[DFT (r2SCAN)] Mg6InGa5 (C2/m), neutral Mg vacancy (next to 6 Ga, 2 In and 4 Mg), 24-atom cell: mean radial displacement of the defect's first coordination shell (positive outward) = -0.087 Å, displacement d_max of the most displaced host atom = 0.248 Å
[DFT (r2SCAN)] GeSi8C (Cm), neutral Si-on-Ge antisite, 60-atom cell: mean radial displacement of the defect's first coordination shell (positive outward) = -0.031 Å, displacement d_max of the most displaced host atom = 0.037 Å